compound, space group, case, method, remark, result
PtCu2Al, I-4m2, "(100) surface, 5.6 Å film", HSE06, -, calculated E_gap 0.00 eV
Ba4SbTe2Cl, "I4/mmm, #139", -, LDA, doubtful: it includes the strain energy of another functional's geometry, formation energy per atom -1.71 eV per atom